{"formula": "near-interfacial S atom occupying one C site in a stack of SiO2 on the polar planes of 4H-SiC", "case": "1.2 Å into the 4H-SiC from interface 1, the Si face, (0001), of 4H-SiC against SiO2, at a site bonded to 4 Si", "xc": "HSE06", "remark": "one site in one model", "net spin moment (charge state 0) [μB]": 0.00, "length of the S atom's shortest bond, to Si (charge state 0) [Å]": 2.155, "intrinsic atomic orbital (IAO) charge of the S atom (charge state 0) [e]": -0.18}